Calculations on a neutral Bi vacancy (site 2 of 2) in Ba8Bi5Se (I-4) (28-atom cell, from the pure elements) with optB88-vdW (remark: doubtful: it includes the strain energy of another functional's geometry) yield a formation enthalpy of 1.81 eV. Calculations on Sn substituting for V in LiVN2 (I-42d) (1 in 10) with r2SCAN yield a calculated widest DOS gap near the Fermi level EF of 1.857 eV and a calculated HOMO-LUMO gap of 0.000 eV. Calculations on a (110)-oriented surface of tetragonal CoPtNi3Al3 (P4mm, No. 99) (d_slab = 10.0 Å) with HSE06 yield a calculated bandgap of 0.00 eV. Calculations on a (10-11)-oriented surface of trigonal AsTe2 (P-3m1, No. 164) (d_slab = 15.0 Å) with PET-OMat-S (machine-learned potential) yield a surface energy per unit area of 0.23 J/m².